DFT-PBEsol run on Co9MoTa2 [R-3m], uniaxial strain ∥ [0001]: +0.8% finished: lattice constant a = 5.054 Å, lattice constant c = 18.57 Å, density = 11.99 g/cm³, mean distance to the nearest neighbour = 2.455 Å, shortest distance from Mo to its first shell of neighbours = 2.527 Å, longest distance from Mo to its first shell of neighbours = 2.536 Å